Simulation summary

α-cristobalite SiO2(101) surface with 4.9 single silanol groups/nm², reaction O-WCl5* + NH3 → O-WCl4(NH2)* + HCl (co-reactant's ligand exchange; following O-H* + WCl6 → O-WCl5* + HCl; the grafted W is bonded to one O of the surface), 1.63 nm² supercell | HSE06-D3(BJ)//r2SCAN+rVV10 (remark: not checked against measurements) | reactant adsorption energy (negative if bound) -0.67 eV | ΔE from infinitely separated reactants to infinitely separated products -0.13 eV | ΔE (separated reactants → adsorbed products, before desorption) -0.40 eV | energy change on desorption of the product molecule (adsorbed → gas) 0.26 eV
Ge(110), with one H on each top Ge atom, etch step (*Ge)(*GeH)Ge(OH)2 + H2O(g) → (*Ge)Ge(OH)3 + *GeH2 (H2O breaking the Ge-Ge chain bond; once the site has reacted with 1 H2O), 1.36 nm² cell | rev-vdW-DF2//r2SCAN+rVV10 (remark: not checked against measurements) | reactant adsorption energy (negative if bound) -0.45 eV | reaction energy ΔE_r (product relative to isolated reactants) 0.53 eV
clean GaSb (110) facet, reaction Sb(CH3)3(g) → Sb(CH3)2* + CH3* (dissociative adsorption; Sb(CH3)2 goes to the Sb atom and CH3 to the Ga atom) at two bonded surface atoms (bare Ga and bare Sb), 1.58 nm² surface cell | rev-vdW-DF2//r2SCAN+rVV10 (remark: not checked against measurements) | adsorption energy before reaction (negative if bound) -0.85 eV | ΔE_rxn from the separated reactants to the product -1.13 eV
otherwise H-covered Si(001)-2×1, reaction GeH3Cl(g) → GeH3* + Cl* (dissociative adsorption) at neighbouring atoms of two dimers in one row (bare Si and bare Si), 2.36 nm² cell | ωB97M-V//r2SCAN+rVV10 (remark: not checked against measurements) | adsorption energy before reaction (negative if bound) -0.81 eV | ΔE_rxn from the separated reactants to the product -3.30 eV
bare InAs(110) facet, reaction AlMe3 → AlMe2* + Me* (dissociative adsorption), 1.57 nm² surface cell | ωB97M-V//r2SCAN+rVV10 (remark: not checked against measurements) | adsorption energy before reaction (negative if bound) -1.22 eV | ΔE_rxn from the separated reactants to the product -1.17 eV | energy of the product at the best site found, relative to the separated reactants -1.08 eV
(0001) surface of α-Al2O3, hydroxylated with 15.3 bridging OH per nm², reaction O-H* + Si3H8 → O-SiH2(SiH3)* + SiH4 (first ligand exchange), 1.37 nm² supercell | HSE06-D3(BJ)//r2SCAN+rVV10 (remark: not checked against measurements) | reactant adsorption energy (negative if bound) -0.71 eV | ΔE from infinitely separated reactants to infinitely separated products 0.44 eV | reaction energy at the best site found, after byproduct desorption and relative to the separated reactants -1.22 eV | ΔE (separated reactants → adsorbed products, before desorption) 0.05 eV | energy change on desorption of the product molecule (adsorbed → gas) 0.39 eV
clean (111) surface of nickel, etch step CHF3(g) → CHF2 (on 1 Ni) + F (on 3 Ni) (CHF3 breaking its C-F bond), 0.83 nm² surface cell | rev-vdW-DF2//r2SCAN+rVV10 (remark: not checked against measurements) | adsorption energy before reaction (negative if bound) -0.13 eV | ΔE from the separated reactants to the product -0.06 eV
β-Si3N4(0001) with NH2 and NH coverages of 6.0 and 6.0 nm⁻², etch step (*N)2SiF2 + PF3(g) → (*N)SiF3 + *N(PF2) (PF3 breaking the Si-N back bond; once the site has reacted with 1 HF; the site also has a dative bond to *NH2), 1.50 nm² surface cell | RPBE//r2SCAN+rVV10 (remark: not checked against measurements) | reactant adsorption energy (negative if bound) 0.01 eV